formula; case; functional; remark; E_m(ΔV/V_0 = -1.5%, hydrostatic strain) [eV]; E_m(ΔV/V_0 = +1.5%, hydrostatic strain) [eV]; E_m at -2% biaxial (001) in-plane strain [eV]; E_m at +2% biaxial (001) in-plane strain [eV]; diffusion barrier for the most favourable orientation under uniaxial [100] loading, strain -1% [eV]; diffusion barrier for the most favourable orientation under uniaxial [100] loading, strain +1% [eV]
wurtzite beryllium oxide; Arᵢ migration, path: the lowest for long-range travel, charge 0; DFT (r2SCAN); "a rival form or path lies close; not checked against measurements"; 1.240; 1.269; 1.854; 0.738; 1.251; 1.099